Computed values

reaction GaCl(OH)(g) → GaCl(g) + OH(g) / CCSD(T)//ωB97X-D3(BJ) (remark: not checked against measurements) / dissociation energy at 0 K 2.06 eV
CoSi2 (Fm-3m), freestanding (111) thin film (t = 4.91 nm), 48 atomic planes, Si termination top and bottom, bulk-truncated d12(Si–Co) = 0.77 Å, 300 K, I ∥ [10-1] / RPBE on rescaled r2SCAN geometries (remark: not checked against measurements) / ballistic conductance per unit width at E − EF = -0.2 eV 51.7 G₀/nm / ballistic conductance per unit width at E − EF = -0.1 eV 49.0 G₀/nm / ballistic conductance per unit width at E − EF = +0.1 eV 43.9 G₀/nm / ballistic conductance per unit width at E − EF = +0.2 eV 41.2 G₀/nm
Mg on In's site with added H near the interface of amorphous Al2O3 on bixbyite In2O3(001), 3.8 Å into the bixbyite In2O3 from interface 1 / HISS (remark: one site in one model; the passivant doesn't stay bonded at the defect; the same calculation in HSE06 missed its lab check) / ε(+2/0) − E_VBM of bixbyite In2O3 1.13 eV
a-Si2N2O with NH2, OH and NH surface densities of 1.7, 3.4 and 3.4 nm⁻², reaction N-H* + Si2H6 → N-SiH3* + SiH4, 1.18 nm² surface unit cell / r2SCAN+rVV10 (remark: not checked against measurements; its edge-sharing tetrahedra may be unusually reactive; one patch of a glass that a learned potential made; the slab has a lower form) / adsorbed-product state energy with respect to the isolated reactants -0.72 eV / reaction energy from the separated reactants to the separated products -0.48 eV / E_des of the gaseous product 0.24 eV
gaseous gallium monochloride (GaCl), Ga atom (bonded to Cl), one molecule in free space / HSE06 ΔSCF on r2SCAN+rVV10 geometries (remark: its lab check passed, but lacked some of these elements; its calibration, in a metal, may not carry over) / Ga 2p3/2 XPS binding energy on the vacuum scale with single-line experimental calibration 1125.44 eV
gaseous MgCl(OtBu)⁺, doublet, cation of: (tert-butoxo)chloromagnesium / ωB97X-D3(BJ) / Hirshfeld charge q(Mg) 0.87 e / Hirshfeld charge q(Cl) -0.29 e / t-butoxide ligand charge (Hirshfeld) 0.42 e / Mg Hirshfeld spin population 0.02 / Cl Hirshfeld spin population 0.00 / Hirshfeld spin on the OC(CH3)3 fragment 0.98
splitting of the silicon model compound Si(SiH3)F2-SiH3 at the Si-Si bond by the OH⁻ anion in water, 3 extra explicit H2O, [etchant] = 1 M, associative pathway / r2SCAN-D4/SMD//B3LYP-D4 (remark: this method missed its lab check) / ΔG of the reactant complex vs. separated reactants (25 °C) 28.7 kJ/mol / ΔG_TS1 vs. isolated reactants (Si–O bond making plus 2 H transfers, T = 25 °C) 26.4 kJ/mol / G(first intermediate, adduct) − G(separated reactants) at 25 °C -51.0 kJ/mol / G_rel of the second TS (Si–Si bond rupture, 25 °C, zero at the isolated reactants) -10.6 kJ/mol / ΔG of the second intermediate vs. separated reactants (bond broken, new group bound to the center, 25 °C) -23.1 kJ/mol / Gibbs free energy of TS3 (2 H transfers) relative to the separated reactants at 25 °C -24.3 kJ/mol
cleavage of adsorbed CH3C into CH3* and C* at the IrSi(011) surface terminated by Si atoms (Miller indices for b < a < c) / harmonic transition-state theory on RPBE//rev-vdW-DF2 / decadic logarithm of the forward rate coefficient in s⁻¹ at 200 °C -9.5 / decadic logarithm of the forward rate coefficient in s⁻¹ at 300 °C -5.6 / decadic logarithm of the forward rate coefficient in s⁻¹ at 400 °C -2.8 / common logarithm of the rate constant of the back reaction in s⁻¹ per site, at 300 °C and unit coverages -1.6
hydrogen interstitial in a-Ga2O3, model 4 (180 atoms/cell), Fermi level at EC, reservoir ½H2 / DFT-r2SCAN (remark: a learned potential made the glass; not checked against measurements) / formation energy of the most favorable site in the +1 charge state -0.22 eV / ΔEf(q = -1) at the lowest-energy site, with q = -1 limited to the hydride -0.04 eV
beta-Si3N4, substitutional Bi impurity at the Si site (Bi_Si), energetically preferred configuration in each charge state / DD-r2SCAN (remark: the supercell may bias an open shell's anisotropy; not checked against measurements) / lowest principal elastic dipole moment at charge -2 and EF = Ev (positive sign: defect expands the lattice) 9.8 eV / intermediate principal component of the defect elastic dipole in charge state -2, Fermi energy at the valence-band maximum, positive for a defect that expands the host 12.0 eV / largest eigenvalue of the defect force-dipole tensor at charge -2, with the Fermi level at the valence band edge (positive when the defect expands the lattice) 35.5 eV
gaseous AsCl2(NCO), name: dichloro(isocyanato)arsine / ωB97X-D3(BJ) / centre-to-ligand As–Cl distance 2.169 angstrom / distance between the arsenic and nitrogen atoms 1.828 angstrom / bond angle ∠(Cl–As–Cl) 98 degrees / ∠Cl–As–N 99 degrees
3-layer stack of WSi2N4 in AbBcBbA BcCaCcB CaAbAaC stacking, stacking notation starts at the bottom, capitals mark anions / optB86b-vdW (remark: not checked against measurements) / interlayer gap d between layers 1 and 2 from the bottom, measured between facing atomic planes 2.989 angstrom / interlayer gap d between layers 2 and 3 from the bottom, measured between facing atomic planes 2.989 angstrom